Computed values

Q: What does r2SCAN+rVV10 give for a neutral vacancy on the Pb sublattice (VPb) (next to 6 S) in Pb₇S₆Se (space group No. 148) (calculated in a cell of 28 atoms)?
A: The theoretical widest band gap in the vicinity of the Fermi level is 0.900 eV and the theoretical HOMO-LUMO gap is 0.000 eV.

Task: estimate the DFT (r2SCAN) result for a Cd-on-Cu substitution (CdCu) in chalcopyrite CuBSe₂ (space group No. 122) (1-in-10 replacement).
Answer: theoretical widest band gap in the vicinity of the Fermi level 1.677 eV and theoretical HOMO-LUMO gap 0.000 eV

Task: estimate the RS-DDH result for a S-on-Cl substitution (SCl) in ZnN₄H₈Cl₂ (space group No. 12) (1-in-6 replacement) (remark: doubtful).
Answer: theoretical widest band gap in the vicinity of the Fermi level 3.454 eV

Q: What does RS-DDH give for PbMn₂I₆ (space group No. 12)?
A: The theoretical widest band gap in the vicinity of the Fermi level is 3.540 eV, the theoretical HOMO-LUMO gap is 3.540 eV and the largest on-site spin moment is 4.691 μB.

Q: What does hybrid DFT (HSE06) give for SrY₂Te₄ (space group No. 10)?
A: The theoretical widest band gap in the vicinity of the Fermi level is 1.409 eV and the theoretical HOMO-LUMO gap is 1.409 eV.

Task: estimate the RS-DDH result for kyanite (Al₂SiO₅).
Answer: theoretical widest band gap in the vicinity of the Fermi level 9.377 eV and theoretical HOMO-LUMO gap 9.377 eV
As measured, Al2SiO5 (P-1) has a band gap of 9.4 eV (kyanite, 300 K, normal-incidence specular reflectance).

Q: What does GW (G0W0 from r2SCAN) give for Ni substituting for Ge in ilmenite-type ZnGeO3 (space group R-3) (1 in 8)?
A: The theoretical widest band gap in the vicinity of the Fermi level is 3.920 eV and the theoretical HOMO-LUMO gap is 3.920 eV.

Q: What does DFT-PBEsol give for a neutral Lu self-interstitial (Luᵢ) in Lu₂ZnO₄ (space group No. 12) (calculated in a cell of 28 atoms) (remark: doubtful)?
A: The theoretical widest band gap in the vicinity of the Fermi level is 0.913 eV.

Task: estimate the hybrid DFT (HSE06) result for Zn₈SSe₇ (space group No. 1).
Answer: theoretical widest band gap in the vicinity of the Fermi level 2.454 eV and theoretical HOMO-LUMO gap 2.454 eV

Q: What does DD-r2SCANH give for an Ir-on-Pd substitution (IrPd) in ZrPd₂O₆ (space group No. 162) (1-in-6 replacement) (remark: doubtful: the run may have ended in a false, metastable or unconverged electronic or spin state)?
A: The theoretical widest band gap in the vicinity of the Fermi level is 0.644 eV, the theoretical HOMO-LUMO gap is 0.000 eV and the largest on-site spin moment is 0.655 μB.

Q: What does hybrid DFT (HSE06) give for a Bi-on-Te substitution (BiTe) (site 3 of 4) in Cd₃SeTe₂ (space group No. 8) (1-in-12 replacement)?
A: The theoretical widest band gap in the vicinity of the Fermi level is 0.749 eV and the theoretical HOMO-LUMO gap is 0.000 eV.

Task: estimate the DFT-PBEsol result for a Bi-on-Ca substitution (BiCa) in titanite-type CaGe₂O₅ (space group No. 15) (1-in-4 replacement).
Answer: theoretical widest band gap in the vicinity of the Fermi level 2.703 eV and theoretical HOMO-LUMO gap 0.000 eV

Task: estimate the DD-r2SCANH result for a neutral vacancy on the S sublattice (VS) in Cd₃ZnSSe₃ (space group No. 6) (calculated in a cell of 32 atoms).
Answer: theoretical widest band gap in the vicinity of the Fermi level 2.348 eV and theoretical HOMO-LUMO gap 2.348 eV

Q: What does hybrid DFT (HSE06) give for S substituting for O in LiLa2FeO6 (space group R-3) (16.7% S) (remark: not the ground state)?
A: The theoretical widest band gap in the vicinity of the Fermi level is 0.938 eV, the theoretical HOMO-LUMO gap is 0.938 eV, the cell spin magnetic moment is 3 μB and the largest on-site spin moment is 3.048 μB.

Q: What does SCAN give for a neutral vacancy on the Sn sublattice (VSn) in HfSnO₄ (space group No. 119) (calculated in a cell of 30 atoms)?
A: The theoretical widest band gap in the vicinity of the Fermi level is 2.360 eV and the theoretical HOMO-LUMO gap is 1.090 eV.

Task: estimate the hybrid DFT (HSE06) result for a Re-on-Fe substitution (ReFe) in Be₄FeSi (space group No. 216) (25% Re substitution).
Answer: theoretical widest band gap in the vicinity of the Fermi level 0.606 eV and theoretical HOMO-LUMO gap 0.000 eV

Q: What does DSH give for a Sn-on-Y substitution (SnY) in YAlO₃ perovskite (1-in-8 replacement)?
A: The theoretical widest band gap in the vicinity of the Fermi level is 3.037 eV, the theoretical HOMO-LUMO gap is 2.340 eV, the cell spin magnetic moment is 1 μB and the largest on-site spin moment is 0.451 μB.

Q: What does DFT-PBEsol give for a neutral As antisite on the Mn site (AsMn) in H₂MnAsO₅ (space group No. 15) (calculated in a cell of 36 atoms) (remark: not the ground state)?
A: The theoretical widest band gap in the vicinity of the Fermi level is 0.780 eV and the theoretical HOMO-LUMO gap is 0.780 eV.

Q: What does hybrid DFT (HSE06) give for elpasolite Rb₂NaErF₆ (remark: doubtful)?
A: The theoretical widest band gap in the vicinity of the Fermi level is 6.427 eV.

Task: estimate the N12-SX result for double perovskite Sr2AlTaO6 (space group Fm-3m).
Answer: theoretical widest band gap in the vicinity of the Fermi level 5.366 eV and theoretical HOMO-LUMO gap 5.366 eV

Q: What does hybrid DFT (HSE06) give for an Al-on-W substitution (AlW) in SrWO₄ (space group No. 15) (1-in-4 replacement)?
A: The theoretical widest band gap in the vicinity of the Fermi level is 2.911 eV, the theoretical HOMO-LUMO gap is 0.999 eV, the cell spin magnetic moment is 3 μB and the largest on-site spin moment is 0.603 μB.

Task: estimate the B1WC result for Pb₃Sn₃S₄Se₂ (space group No. 156).
Answer: theoretical widest band gap in the vicinity of the Fermi level 0.656 eV and theoretical HOMO-LUMO gap 0.656 eV

Q: What does HSE06+D3(BJ) give for a neutral vacancy on the Br sublattice (VBr) in Y₂O₂BrI (space group No. 99) (calculated in a cell of 48 atoms)?
A: The theoretical widest band gap in the vicinity of the Fermi level is 2.702 eV, the theoretical HOMO-LUMO gap is 1.112 eV, the cell spin magnetic moment is 1 μB and the largest on-site spin moment is 0.062 μB.

Q: What does DFT (r2SCAN) give for Hf₃Sn₂S₂Se₈ (space group No. 164)?
A: The theoretical widest band gap in the vicinity of the Fermi level is 0.504 eV and the theoretical HOMO-LUMO gap is 0.504 eV.

Task: estimate the revPBE0 result for Tl₂Cr₂PbO₈ (space group No. 166).
Answer: theoretical widest band gap in the vicinity of the Fermi level 4.384 eV and theoretical HOMO-LUMO gap 4.384 eV

Task: estimate the optB88-vdW+U result for cubic SnO₂ (space group No. 205).
Answer: theoretical widest band gap in the vicinity of the Fermi level 0.983 eV and theoretical HOMO-LUMO gap 0.983 eV
As measured, SnO2 (P42/mnm) has a band gap of 3.62 eV (300 K).

Q: What does hybrid DFT (HSE06) give for a F-on-O substitution (FO) (site 4 of 4) in LaBiO₄ (space group No. 14) (1-in-16 replacement) (remark: doubtful: a missing or small moment may come from starting with too little spin, or none)?
A: The theoretical widest band gap in the vicinity of the Fermi level is 2.193 eV, the theoretical HOMO-LUMO gap is 0.000 eV, the cell spin magnetic moment is 0.000 μB and the largest on-site spin moment is 0.000 μB.

Task: estimate the DSH result for BaYCuSe₃ (space group No. 63).
Answer: theoretical widest band gap in the vicinity of the Fermi level 2.501 eV and theoretical HOMO-LUMO gap 2.501 eV

Task: estimate the DFT (r2SCAN) result for an As-on-N substitution (AsN) (next to 2 Sc and 3 Y) in YSc₂N₃ (space group No. 63) (1-in-18 replacement).
Answer: theoretical widest band gap in the vicinity of the Fermi level 1.549 eV and theoretical HOMO-LUMO gap 1.549 eV

Task: estimate the AM05 result for a neutral vacancy on the Zn sublattice (VZn) (next to 2 Se and 2 Te) in Cd₄Zn₂Se₅Te (space group No. 8) (calculated in a cell of 36 atoms) (remark: doubtful: the moment doesn't fit the electron count, so bands are partly filled on this k-mesh).
Answer: theoretical widest band gap in the vicinity of the Fermi level 0.725 eV and theoretical HOMO-LUMO gap 0.000 eV

Task: estimate the HSE06+D3(BJ) result for Hf3TiS2Se6 (space group P3m1).
Answer: theoretical widest band gap in the vicinity of the Fermi level 0.766 eV and theoretical HOMO-LUMO gap 0.766 eV

Q: What does r2SCAN-L give for a neutral Hf antisite on the Bi site (HfBi) in CuBiHfS₄ (space group No. 74) (calculated in a cell of 28 atoms)?
A: The theoretical widest band gap in the vicinity of the Fermi level is 0.729 eV and the theoretical HOMO-LUMO gap is 0.000 eV.